Simulation summary

L12 Ni₃Ge | r2SCAN meta-GGA | shear modulus of elasticity 99 GPa | elastic modulus 258 GPa
Na₂ZrGeO₅ in P2₁/c | r2SCAN meta-GGA | net magnetic moment μ 0.00 Bohr magnetons per atom
alpha-Bi₂Te₃, scheme: MBD-FI, parts: layers | HSE06+TS (on r2SCAN+rVV10's structures) | exfoliation energy from HSE06 with the Tkatchenko–Scheffler correction 16.6 meV/Å²
Gd₃Y₅O₁₂ in P1, neutral V_{Y} defect | r2SCAN meta-GGA | vacancy-induced Δμ_tot -1 Bohr magnetons